{"compound": "MgReS6Sr2", "space_group": "Fm-3m, #225", "system": "starting from the Fm-3m structure", "method": "r²SCAN", "density of states within about 0.2 eV of the Fermi level [states/eV per atom]": 0.604}